Computed values

Formula & Case & Theory & Remark & Al-O bond length (min) [Å] & Longest Al-O bond distance [Å] & Substrate–adsorbate bond distance d(Al–I) [Å] \\
\hline
pristine (0001) facet of α-phase Al$_{2}$O$_{3}$ & surface Al atom (bonded to 3 O, and to I of the adsorbate; 0.4 Å above the adsorbate-free surface's top heavy atom; one of 3 alike) beside intact adsorbed HfI4, coverage 0.73 per nm² & r2SCAN+rVV10 & at best metastable, as a reacted form is lower & 1.69 & 1.82 & 2.66 \\